First-principles data

According to r²SCAN with HSE06 band edges, Hf$_{Ge}$ in zinc-blende GeSi (with the pure elements as reservoirs) (remark: not checked against measurements) has a formation energy with Fermi level in mid gap of 2.48 eV and a most stable charge with Fermi level in mid gap of 0.00 e.

According to rev-vdW-DF2 with HSE06 band edges, Li on Si's site in alpha-Si3N4 [P31c] (on the 6c site with 4 N neighbours at a mean 1.74 Å, with the pure elements as reservoirs) (remark: an unsure finite-size correction; not checked against measurements) has a formation energy with Fermi level in mid gap of 3.71 eV and a most stable charge with Fermi level in mid gap of -3 e.